| compound | symmetry | case | method | remark | isotropic ²⁵Mg hyperfine coupling a [MHz] | axial ²⁵Mg hyperfine coupling b (A∥ = a + 2b) [MHz] |
|---|---|---|---|---|---|---|
| MgO | Fm-3m | Mn on Mg's site, charge +2, spin 3/2, about Oh symmetry, nucleus: Mg with 6 O at 2.06 to 2.13 Å, 3.0 Å from the atom with the most spin, mean of 12 alike | PBEsol on HSE06 geometries | the isotropic part lacks core polarization | -0.72 | -0.21 |